Computed values

Calculations on O migration by the interstitial mechanism in MoSi2 (space group I4/mmm) with r2SCAN+rVV10 on rescaled r2SCAN geometries (remark: not checked against measurements) yield a migration energy E_m within the (001) plane excluding ZPE of 0.91 eV and an energy barrier to diffusion parallel to the (001) plane with zero-point vibrational energy from r2SCAN of 0.86 eV.